formula & space group & system & theory & volume [Å³ per atom] \\
\hline
ZrTiTe$_4$ & P2/m, #10 & +1.2% biaxial strain in the (100) plane & r2SCAN+D3(BJ) & 29.3 \\
NiBi2O6 & P42/mnm & no spin & DFT (r2SCAN) & 12.7 \\
BaSrNiSbO$_6$ & F$\bar{4}$3m, #216 & - & SevenNet-0 (machine-learned potential) & 13.4 \\
Mn$_2$SiGe & P2$_1$, #4 & - & DFT (PBEsol) & 11.8 \\
Ta$_4$RuCo$_7$ & P2/m, #10 & - & DFT (PBEsol) & 12.6 \\
C8H6N2O2Te4 & P-1 & at 2 GPa & r2SCAN+D3(BJ) & 12.8 \\
AlAsSSe$_3$ & P1, #1 & - & DFT (r2SCAN) & 27.1 \\
Al$_2$CoSn & P6$_3$/mmc, #194 & - & SevenNet-l3i5 (machine-learned potential) & 16.3 \\
Ba2Pt3AuSn4 & P-4m2 & - & DFT (r2SCAN) & 24.7 \\
In$_7$As$_4$Sb$_3$ & R3, #146 & - & PBEsol0 & 30.0 \\
C6H6N2OTe2 & P21 & - & r2SCAN+D3(BJ) & 12.1 \\
GaAlSb$_2$ & P6$_3$mc, #186 & - & r2SCAN+D3(BJ) & 27.6 \\